Zn-on-Al substitutional defect near the amorphous Al2O3/amorphous InGa3Zn2O8 heterointerface (at a depth of 1.3 Å in amorphous Al2O3 from interface 2, 4-fold coordinated by O) was studied in r2SCAN (remark: one site in one model; the glass itself may hold the carrier; a charge may be bound only by the small cell; the same calculation in HSE06 missed its lab check), where its defect level (0/-1) above EV of a-InGa3Zn2O8 equals 0.34 eV.

Within TASK, V_O with added N near the a-HfO2/a-InGa3Zn2O8 interface (within non-crystalline InGa3Zn2O8, 1.4 Å from interface no. 1) (remark: one site in one model; the glass itself may hold the carrier; the passivant doesn't stay bonded at the defect; includes a wider rearrangement of the stack; its depth differs with its charge; the same calculation in HSE06 missed its lab check) is found to have a defect level (+4/+1) above EV of a-InGa3Zn2O8 of 1.76 eV.